{"compound": "PuAuBr6", "space_group": "#12", "method": "r2SCAN+rVV10", "[10−1]-direction electron mass [m_0]": 1.6, "[101]-direction electron mass [m_0]": 16}
{"compound": "Ac2SeS2", "space_group": "#164", "method": "r2SCAN+rVV10", "mn* parallel to the (001) plane [m_0]": 0.69, "me*[001] [m_0]": 0.40}
{"compound": "Ag2YSbS4", "space_group": "#10", "method": "DFT-r2SCAN", "conduction-band effective mass along b [m_0]": 0.17, "effective mass of electrons at an angle of 7° to the crystallographic c axis [m_0]": 0.33, "electron effective mass at 7° from the normal to the bc plane [m_0]": 0.52}
{"compound": "C20H16CoN6O10", "space_group": "#2", "method": "r2SCAN+rVV10", "effective electron mass at 12° to the [1−10] direction [m_0]": 18}
{"compound": "Co2RhS4", "space_group": "Imma", "method": "DFT-r2SCAN", "electron m* (∥ a) [m_0]": 0.73, "me*[001] [m_0]": 0.92, "conduction-band effective mass along b [m_0]": 1.7}
{"compound": "ordered Cs0.5K0.5BrF", "space_group": "#107", "method": "r2SCAN+rVV10", "mn* parallel to the (001) plane [m_0]": 2.9, "me*[001] [m_0]": 0.85}
{"compound": "Sr4CoO6", "space_group": "R-3c", "method": "r2SCAN+U", "mn* parallel to the (001) plane [m_0]": 3.3, "me*[001] [m_0]": 4.1}
{"compound": "CsGe", "space_group": "#142", "method": "DFT-r2SCAN", "mn* parallel to the (001) plane [m_0]": 0.66, "me*[001] [m_0]": 0.63}